r2SCAN molecular dynamics run on (0001) plane of graphite, one impact of a neutral 5 eV Ar atom, 45° off-normal incidence, aimed along a line 1.47 Å from one top-layer C atom and 0.92 Å from another, substrate temperature 0 K (remark: not checked against measurements; the total energy wasn't well conserved; one trajectory, not a mean) finished: Ar kinetic energy after reflection = 2.71 eV, energy ratio E_1/E_0 of the scattered Ar projectile = 54.3 %